Simulation summary

We ran r2SCAN+rVV10 on ZrSn2Te6 (space group P-3m1) and found that its calculated band gap is 0.00 eV.
When MnGe (space group P6/mmm) (in the ferromagnetic phase) is calculated with PBEsol, the net moment is 0.90 μB per atom. Experiment gives MnGe (B20, P213) a saturation moment per atom of 0.95 μB (in a saturating field, 5 K, approximate; field-induced technical saturation above about 13 T, helimagnet, magnetization curves).